Calculated properties

Compound; Symmetry; Case; Method; Remark; Result
KAuS5; Ibam; +3.6% shear strain between [010] and [001]; PBEsol; doubtful: the differences between the cells may be largely numerical noise or rounding; hole eff. mass (directional harmonic avg.) 1.668 m_0
ordered Mg₀.₅Zn₀.₅O; No. 156; +1.5% uniaxial strain along [0001]; PBEsol; -; "hole eff. mass (directional harmonic avg.) 0.986 m_0; E(ε) − E(0) 0.905 meV per atom; uniaxial stress (tension positive) 1.818 GPa"
CdBr₂; -; free-standing 2D crystal; PBEsol; doubtful; hole eff. mass (directional harmonic avg.) 1.380 m_0
Ca₂SiCO₆; No. 155; -; r2SCAN+D3(BJ); doubtful; hole eff. mass (directional harmonic avg.) 4.746 m_0
AgAlO₂; No. 194; +1% biaxial strain in the (0001) plane; PBEsol; doubtful; hole eff. mass (directional harmonic avg.) 2.259 m_0
γ-Si₃N₄; No. 227; +2.4% biaxial strain in the (001) plane; PBE; -; hole eff. mass (directional harmonic avg.) 0.772 m_0
ordered Mg₀.₅Cd₀.₅Te; No. 160; -2% biaxial strain in the (0001) plane; PBEsol; -; "hole eff. mass (directional harmonic avg.) 0.250 m_0; E(ε) − E(0) 6.026 meV per atom; direction-averaged in-plane stress σip (positive for tension) -1.390 GPa"
MgCd₃Zn₂Te₆; No. 156; -; PBEsol+D3; -; hole eff. mass (directional harmonic avg.) 0.266 m_0